## Ca₂Nb₂O₇ (Fd-3m), Te_Ca defect, 1 of 8 replaced
mTASK results
computed maximum bandgap in the neighbourhood of the Fermi energy: 1.058 eV
computed energy gap between occupied and unoccupied states: 0.875 eV
measured: undoped Ca2Nb2O7 (phase not stated): band gap 4.3 eV (powder)

## Ti₄FePd₃ (110) (P4/mmm), slab thickness = 8.0 Å
r²SCAN results
mean NN distance: 2.577 Å
geometric slab thickness excluding atomic radii: 6.522 Å
closest atom–atom distance: 2.347 Å